With PBE+D3(BJ), we obtain for hexagonal MoZrS4 in No. 187 (-2.4% biaxial strain parallel to (0001)) a relative change in the (0001) interplanar spacing of 0.757 %.
Calculations on hexagonal CaLiP in No. 189 (-1% biaxial strain parallel to (0001)) with DFT (PBEsol) yield a relative change in the (0001) interplanar spacing of 0.461 %.
With DFT (PBEsol), we obtain for Mo2GaC MAX phase in P63/mmc (-0.75% biaxial strain in the (0001) plane) a relative change in the (0001) interplanar spacing of 0.852 %.
Calculations on trigonal Mg4SeTe3 in No. 156 (-1% biaxial strain parallel to (0001)) with DFT-LDA yield a relative change in the (0001) interplanar spacing of 0.955 %.
Calculations on rhombohedral AlHf5SiC3 in No. 160 (+1% biaxial strain parallel to (0001)) with DFT (PBEsol) yield a relative change in the (0001) interplanar spacing of -0.621 %.
With DFT (PBE), we obtain for 4H-SiC in P63mc (+1% biaxial strain in the (0001) plane) a relative change in the (0001) interplanar spacing of -0.184 %.
Calculations on rhombohedral Mo6W in No. 148 (-3% biaxial strain parallel to (0001)) with DFT (PBEsol) yield a relative change in the (0001) interplanar spacing of 3.263 %.
With DFT (PBEsol), we obtain for rhombohedral CoIr in No. 166 (+0.5% biaxial strain parallel to (0001)) a relative change in the (0001) interplanar spacing of -0.244 %.